* MgNiPtGa [I-4m2, #119]: r2SCAN Im ε_inter at ħω = 3 eV 14, Im ε_inter at ħω = 5 eV 9.0
* BaB2Se4 [Cc, #9]: HSE06 calculated energy band gap 2.9 eV
* Sc4Ir3Al16 [P4/mmm]: r2SCAN mean imaginary part of the interband dielectric function from 800 to 2500 nm 32
* C20H24Cl4N2O4Pd [P-1]: HSE06 calculated lowest direct bandgap 2.94 eV, calculated band gap with SOC 2.91 eV